DFT results

Formula & Symmetry & Theory & Remark & Result \\
\hline
La3ZnAlS7 & P6_3 & DFT (r2SCAN) & signs depend on the cell's orientation & piezoelectric modulus d14 -0.1 pC/N; piezoelectric modulus d15 4.2 pC/N; piezoelectric modulus d31 15.5 pC/N; piezoelectric modulus d33 -42.9 pC/N \\
Mg3Nb6O11 & P-3m1 & DFT (r2SCAN) & By 300 K the gap moves by over half of itself, which is too much for a theory of second order & temperature derivative of the energy gap at room temperature -0.22 meV/K; energy gap shift due to zero-point motion -210 meV; band-gap renormalisation ΔEg at room temperature -239 meV; change in band gap from 0 to 300 K -29 meV; average electronic dielectric constant 6.80 \\